| crystal | system | functional | remark | log10 of the rate constant of crossing the barrier in s⁻¹ (from the adsorbed state, 800 °C) | log10 of the rate constant of crossing the barrier in s⁻¹ (from the adsorbed state, 1000 °C) |
|---|---|---|---|---|---|
| clean Si(001)-2×1 with −3.0% in-plane biaxial strain | reaction Ge2H6(g) → GeH3* + GeH3* (dissociative adsorption; the two halves go to facing atoms of two dimer rows) at whichever two nearby dimer atoms give the lowest path (bare Si and bare Si), 2.22 nm² simulation cell | transition-state theory on r2SCAN+rVV10 | this method missed its lab check on barriers; a state with two lone dangling bonds may have a lower, spin-polarized form | 9.3 | 9.8 |